Crystal  Symmetry  System  Functional  Remark  Result
cubic RhPt3 intermetallic  Pm-3m  (001) plane strained biaxially by +1.2%  r²SCAN-L  -  DOS within ~0.2 eV of EF 1.894 states/eV per atom; avg. Fermi velocity vF 3.199 10⁵ m/s; strain energy 3.194 meV atom⁻¹; average in-plane stress (tensile positive) 2.932 GPa
monoclinic PdAuCu3 intermetallic  C2/c  under +4.5% shear between [010] and [100]  hybrid DFT (HSE06)  -  DOS within ~0.2 eV of EF 0.227 states/eV per atom
tetragonal neptunium rhodium germanide (NpRh2Ge2)  I4/mmm  -  r²SCAN+SOC  -  DOS within ~0.2 eV of EF 0.665 states/eV per atom; max. atomic spin moment ms 3.725 Bohr magnetons; largest absolute orbital contribution to an atom's magnetic moment 1.593 Bohr magnetons
tetragonal Ti7Ni intermetallic  I4/mmm  -  hybrid DFT (HSE06)  -  DOS within ~0.2 eV of EF 0.880 states/eV per atom
tetragonal strontium silver silicide (Sr2Ag4Si3)  I-4m2  -  LAK  doubtful  DOS within ~0.2 eV of EF 0.284 states/eV per atom
rhombohedral GeBi2Se4  R-3m  +1.6% biaxial strain in (0001), no Poisson relaxation  OFR2  -  DOS within ~0.2 eV of EF 0.474 states/eV per atom
trigonal Al2InN2Sb  P3m1  -  MS1  -  DOS within ~0.2 eV of EF 0.194 states/eV per atom
Mg3Y3AgCuZn  P-6  -  hybrid DFT (HSE06)  -  DOS within ~0.2 eV of EF 0.608 states/eV per atom
SbB2NAs2  Imm2  at 3 GPa  HSE06+D3(BJ)  -  DOS within ~0.2 eV of EF 0.169 states/eV per atom
monoclinic platinum tungsten sulfide (PtWS4)  C2/m  -  rev-vdW-DF2  -  DOS within ~0.2 eV of EF 0.471 states/eV per atom
trigonal manganese oxide (Mn6O)  P-31m  -0.75% strain applied along the [11-20] axis  DFT-PBEsol  -  DOS within ~0.2 eV of EF 1.151 states/eV per atom; strain energy 0.519 meV atom⁻¹; uniaxial stress (tension positive) -2.092 GPa
hexagonal Cu6InSn intermetallic  P-6m2  -  GAM  -  DOS within ~0.2 eV of EF 0.319 states/eV per atom
orthorhombic Co2InAg3Au4 intermetallic  Amm2  -  mTASK  not the ground state  DOS within ~0.2 eV of EF 0.333 states/eV per atom; degree of spin polarisation around EF -21.12 %; max. atomic spin moment ms 2.303 Bohr magnetons
tetragonal TiAu2 intermetallic  I4/mmm  (110) plane strained biaxially by +1.5%  DFT (r2SCAN)  -  DOS within ~0.2 eV of EF 0.463 states/eV per atom; avg. Fermi velocity vF 3.408 10⁵ m/s; degree of spin polarisation around EF 43.90 %; max. atomic spin moment ms 0.487 Bohr magnetons; strain energy 7.277 meV atom⁻¹; average in-plane stress (tensile positive) 4.578 GPa
cubic Ta3Os intermetallic  Pm-3n  +0.75% strain applied along the [110] axis  DFT-PBEsol  -  DOS within ~0.2 eV of EF 0.581 states/eV per atom; strain energy 0.763 meV atom⁻¹; uniaxial stress (tension positive) 1.963 GPa
hexagonal ScCuPb intermetallic  P-62m  (10-10) plane strained biaxially by -0.8%  TASK  -  DOS within ~0.2 eV of EF 0.159 states/eV per atom
tetragonal WAl8 intermetallic  I4/mmm  +2% biaxial strain in (001), no Poisson relaxation  rev-vdW-DF2  -  DOS within ~0.2 eV of EF 0.494 states/eV per atom
Pt6InSb  P4/mmm  on the lattice of Ni6InSb  hybrid DFT (HSE06)  -  DOS within ~0.2 eV of EF 0.205 states/eV per atom
monoclinic Ge3Se4  C2/m  -  DFT-PBEsol  -  DOS within ~0.2 eV of EF 0.342 states/eV per atom
tetragonal Ni3ZnAl2 intermetallic  P4/mmm  -  HSE12  -  DOS within ~0.2 eV of EF 0.255 states/eV per atom
orthorhombic Co4PtCu intermetallic  Pmm2  -  BEEF-vdW  -  DOS within ~0.2 eV of EF 1.008 states/eV per atom; degree of spin polarisation around EF -67.52 %; max. atomic spin moment ms 1.810 Bohr magnetons
trigonal Pt2TaS2Se4  P3m1  -  rev-vdW-DF2  -  DOS within ~0.2 eV of EF 0.290 states/eV per atom
cubic potassium bismuth ruthenium oxide (K2BiRuO6)  Fm-3m  -  DFT (LDA)  -  DOS within ~0.2 eV of EF 0.742 states/eV per atom; max. atomic spin moment ms 0.000 Bohr magnetons
rhombohedral Mo3Ru2Cu3 intermetallic  R32  -  SCAN  -  DOS within ~0.2 eV of EF 0.583 states/eV per atom